Calculated properties

HSE06 gives a thin (10-10)-oriented layer of Y6GaAs2 (with a thickness of about 14 Å, orientation given in the ordered crystal's own axes) a calculated bandgap of 0.00 eV.